Computed values

[r²SCAN+rVV10] alpha-cristobalite SiO2 (101) surface carrying 4.9 × 10¹⁴ single silanols/cm², band of the C-C stretch of CH2 bonded to two C (mixed with the rock of CH2 bonded to two C; wag of CH2 bonded to two C; the highest in wavenumber of 4 such; one mode per cell) at the reacting site after the step O-H* + Ir(EtCp)(cod) → O-Ir(cod)* + EtCpH (cod = 1,5-cyclooctadiene), computational cell 1.6 nm² in area (remark: the product may have lower forms): mean length of the stretching bonds = 1.524 Å, Cartesian force constant between the bond's two atoms (along the bond) = 17.6 eV/Å², share of the named motion in the band = 27 %